Computed values

Task: estimate the r²SCAN result for Sc5Mg2Rh2Ag [P4/mbm].
Answer: electrons per atom (filled shells, Sc 3d) 1.9, band centre from the Fermi level (filled shells, Sc 3d) -1.70 eV, electrons per atom (filled shells, Rh 4d) 8.5, band centre from the Fermi level (filled shells, Rh 4d) -2.88 eV, electrons per atom (filled shells, Ag 4d) 9.7 and band centre from the Fermi level (filled shells, Ag 4d) -5.44 eV

Task: estimate the r2SCAN+rVV10 result for Ca<sub>3</sub>AuSn<sub>3</sub>Bi<sub>2</sub> [#189].
Answer: resistivity times mean free path along worst axis 28.7 ×10⁻¹⁶ Ω m²